Calculated properties

According to r2SCAN+SOC, monoclinic ordered La₂Pt₂Mg₀.₅Cd₀.₅ in C2/m has a calculated energy band gap of 0.00 eV.
At the WC level, monoclinic Y₂ScCu₃O₆ in C2/m shows a calculated energy band gap of 2.51 eV.
According to HSE06 hybrid DFT, tetragonal AgAlSiTe₄ in I4̄ has a calculated energy band gap of 1.92 eV.
According to vdW-DF2, rhombohedral CaMg₃Ge₈ in R3̄m has a calculated energy band gap of 0.00 eV.
At the HSEsol level, orthorhombic Rb₂Cu₂HfS₄ in C222 shows a calculated energy band gap of 3.14 eV.
At the r2SCAN meta-GGA level, rhombohedral PbSnSSe in R3m (remark: doubtful: the gap is so narrow that the bands may be crossed or inverted) shows a calculated energy band gap of 0.13 eV.
According to RS-DDH, monoclinic Sr₄SnPbO₈ in C2/m has a calculated energy band gap of 4.17 eV.
At the r2SCAN meta-GGA level, rhombohedral ordered Sn₁.₅GeSi₀.₅N₄ in R3m (at 6 GPa) shows a calculated energy band gap of 1.31 eV.